Computed values

[r²SCAN+rVV10] Cd8Te7Se in F-43m: maximum acousto-optical figure of merit n⁶p²/(ρv³) for longitudinal sound waves = 21.00 10⁻¹⁵ s³/kg, maximum n⁷p²/(ρv) for Brillouin scattering = 9.9 10⁻⁹ m² s/kg, mean refractive index change per unit pressure = -8.59 10⁻³ per GPa, highest photoelastic stress coefficient = 47.55 per TPa
[DFT (r2SCAN)] SiS2 in Fdd2: maximum acousto-optical figure of merit n⁶p²/(ρv³) for longitudinal sound waves = 109.17 10⁻¹⁵ s³/kg, maximum n⁷p²/(ρv) for Brillouin scattering = 1804.4 10⁻⁹ m² s/kg
[r²SCAN+rVV10] Zn2SiO4-III in Pnma: maximum acousto-optical figure of merit n⁶p²/(ρv³) for longitudinal sound waves = 1.03 10⁻¹⁵ s³/kg, maximum n⁷p²/(ρv) for Brillouin scattering = 55.6 10⁻⁹ m² s/kg, mean refractive index change per unit pressure = 2.94 10⁻³ per GPa, highest photoelastic stress coefficient = 6.20 per TPa